{"formula": "NiPtH6", "sg": "R-3", "xc": "rSCAN", "density of electronic states g(E) within roughly 0.2 eV on either side of the Fermi level [states/eV per atom]": 0.151}
{"formula": "V4WRu", "sg": "Cmmm", "case": "-3% biaxial strain in the (001) plane, other dimensions held", "xc": "r²SCAN+D3(BJ)", "density of electronic states g(E) within roughly 0.2 eV on either side of the Fermi level [states/eV per atom]": 0.443, "energy relative to the unstrained structure [meV per atom]": 47.14, "mean in-plane stress σ_∥ (positive = tensile) [GPa]": -20.11}
{"formula": "SnGe3Si", "sg": "Imm2", "xc": "DFT-LDA", "density of electronic states g(E) within roughly 0.2 eV on either side of the Fermi level [states/eV per atom]": 0.043}
{"formula": "Ga4AlAs2Bi3", "sg": "Imm2", "xc": "GGA-PBEsol", "density of electronic states g(E) within roughly 0.2 eV on either side of the Fermi level [states/eV per atom]": 0.047, "G_Hill [GPa]": 27.04, "Hill Young's modulus E_H [GPa]": 68.80, "Poisson's ratio (Hill)": 0.272, "speed of sound (longitudinal, polycrystalline) [km s⁻¹]": 3.655, "v_t (polycrystal) [km s⁻¹]": 2.045}
{"formula": "BaRh2Sb", "sg": "R-3m", "xc": "HSE", "density of electronic states g(E) within roughly 0.2 eV on either side of the Fermi level [states/eV per atom]": 0.293, "mean magnitude of the group velocity on the Fermi surface [10⁵ m/s]": 5.363, "G_Hill [GPa]": 28.90, "Hill Young's modulus E_H [GPa]": 76.68, "second-order elastic constant C11 [GPa]": 172.1, "second-order elastic constant C12 [GPa]": 69.55}
{"formula": "Ti4IrAg", "sg": "P4/mmm", "case": "at 8 GPa", "xc": "r²SCAN", "density of electronic states g(E) within roughly 0.2 eV on either side of the Fermi level [states/eV per atom]": 0.476}
{"formula": "CaMnAs", "sg": "P4/nmm", "case": "on the lattice of BaMnAs", "xc": "r²SCAN+D3(BJ)", "remark": "doubtful: it relaxed to a cell whose proportions differ from the given one's by over 8%", "density of electronic states g(E) within roughly 0.2 eV on either side of the Fermi level [states/eV per atom]": 0.236, "DOS spin polarization near E_F [%]": -53.82, "maximum spin magnetic moment on a single atom [Bohr magnetons]": 4.165}
{"formula": "YCu3P", "sg": "I4mm", "xc": "HSE", "density of electronic states g(E) within roughly 0.2 eV on either side of the Fermi level [states/eV per atom]": 0.287, "G_Hill [GPa]": 43.53, "Hill Young's modulus E_H [GPa]": 115.3, "second-order elastic constant C11 [GPa]": 181.6, "second-order elastic constant C12 [GPa]": 64.71, "second-order elastic constant C13 [GPa]": 90.91}
{"formula": "Hf4AsGaN2", "sg": "P-6m2", "case": "on the lattice of Hf4AuGaN2", "xc": "HSE", "density of electronic states g(E) within roughly 0.2 eV on either side of the Fermi level [states/eV per atom]": 0.315}
{"formula": "TiIr2Zn", "sg": "P4/mmm", "xc": "optB88-vdW", "density of electronic states g(E) within roughly 0.2 eV on either side of the Fermi level [states/eV per atom]": 0.135}
{"formula": "Sc2TiGaC", "sg": "P4/mmm", "xc": "r²SCAN", "density of electronic states g(E) within roughly 0.2 eV on either side of the Fermi level [states/eV per atom]": 0.450}
{"formula": "Hf3Te2", "sg": "I4/mmm", "xc": "HSE06+D3(BJ)", "density of electronic states g(E) within roughly 0.2 eV on either side of the Fermi level [states/eV per atom]": 0.299}
{"formula": "HfTaCN", "sg": "Pmma", "case": "on the lattice of HfZrCN", "xc": "r²SCAN", "density of electronic states g(E) within roughly 0.2 eV on either side of the Fermi level [states/eV per atom]": 0.269}
{"formula": "InCu", "sg": "P6_3/mmc", "case": "at 10 GPa", "xc": "GGA-PBEsol", "density of electronic states g(E) within roughly 0.2 eV on either side of the Fermi level [states/eV per atom]": 0.417, "mean magnitude of the group velocity on the Fermi surface [10⁵ m/s]": 10.55}
{"formula": "InRhPdZn", "sg": "F-43m", "xc": "HSE", "density of electronic states g(E) within roughly 0.2 eV on either side of the Fermi level [states/eV per atom]": 0.377, "mean magnitude of the group velocity on the Fermi surface [10⁵ m/s]": 6.536}
{"formula": "Zr4CN2", "sg": "I-4m2", "case": "on the lattice of Nb4CN2", "xc": "r²SCAN", "density of electronic states g(E) within roughly 0.2 eV on either side of the Fermi level [states/eV per atom]": 0.604}